Simulation summary

Calculations on titanium monoaluminide (TiAl) (space group P4/mmm) (L1₀, (111)[11-2] shear, other stresses relaxed) with DFT (r2SCAN) (remark: run without spin, though a magnetic state lies lower at the highest stress; past the first instability in r2SCAN) yield a distance between the Ti-Ti neighbours that the load stretches most (at 14% shear strain) of 2.997 Å, a distance between the Ti-Ti neighbours that the load stretches most (at 17.5% shear strain) of 3.048 Å, a distance between the Ti-Ti neighbours that the load stretches most (at 21% shear strain) of 3.099 Å, a distance between the Ti-Ti neighbours that the load stretches most (at 22.8% shear strain) of 3.124 Å and a distance between the Ti-Ti neighbours that the load stretches most (at 24.5% shear strain) of 3.147 Å.